crystal  space group  system  theory  remark  result
As1 Cs4 I1  R-3m  V_{Cs}^0 center (next to 1 As), 24-atom cell, from the pure elements  AM05  doubtful: it includes the strain energy of another functional's geometry  energy of formation 0.8 eV
titanium niobium molybdenum carbide Ti6NbMoC4  R3m  V_{Ti}^0 center (site 1 of 2), 24-atom cell  HISS  -  DOS within ~0.4 eV of EF 0.415 states/eV per atom